hybrid DFT (HSE06) run on MgCoZn4O6 in P3, no. 143 finished: total magnetic moment per atom = 0.25 Bohr magnetons per atom
hybrid DFT (HSE06) run on LiBSe2 in I-42d, no. 122 finished: calculated E_g = 2.84 eV
DFT (r2SCAN) run on Ag3Pd3Sn2 in R3m, no. 160 finished: formation energy from the elements = -0.27 eV atom⁻¹
DFT (PBEsol) run on MnFePtNi5 in Amm2 finished: density of states N(E) averaged over approximately E_F ± 0.2 eV = 0.748 states/eV per atom, spin polarization near E_F = -28.46 %, Hill shear modulus = 107.4 GPa, VRH-averaged elastic modulus E = 277.1 GPa, maximum site-projected spin moment = 3.273 μB, Hill-averaged Poisson ratio = 0.290
DFT (PBEsol) run on InGa4Al2N7 in R3m, no. 160 finished: volume per atom = 11.7 A^3/atom
mBEEF run on VCo3 in P6_3/mmc, no. 194, -3% biaxial strain in the (10-10) plane finished: density of states N(E) averaged over approximately E_F ± 0.4 eV = 0.698 states/eV per atom
PET-OMAD-S (machine-learned potential) run on PdCu8 in I4/mmm, no. 139, +2.4% uniaxial strain along [001] finished: volume per atom = 11.8 A^3/atom
DFT (r2SCAN) run on Ba2ZrTiN4 in P4mm, no. 99 finished: volume per atom = 17.1 A^3/atom
hybrid DFT (HSE06) run on SiO2 in Cc, +4.5% shear strain between [010] and [001] finished: electron effective mass m* = 0.57 mₑ [observed: SiO2 (amorphous): electron mass 0.5 m_e (film, tunnelling effective mass, thermally grown thin oxide, Fowler-Nordheim tunnelling)]
hybrid DFT (HSE06) run on Pb2Zn4SSe5 in P3m1, no. 156 finished: density ρ = 5.696 g/cm³, average distance from each atom to its closest neighbor = 2.552 Å, a-axis length = 4.057 Å, c = 22.56 Å, mean distance d_avg of the 4 nearest atoms from the Zn site = 2.472 Å
r²SCAN+D3(BJ) run on arsenic trichloride in R-3, no. 148, at 2 GPa finished: calculated smallest direct gap = 3.873 eV
hybrid DFT (HSE06) run on Mg2Ga2O5 in P63/mmc finished: photon energy at which the absorption coefficient reaches 10 μm⁻¹ = 4.886 eV, reflectivity R(λ = 589 nm) = 8.054 %, refractive index n (λ = 589 nm) = 1.792, extinction coefficient at 589 nm = 0.000, refractive index n (λ = 193 nm) = 1.973, extinction coefficient at 193 nm = 0.322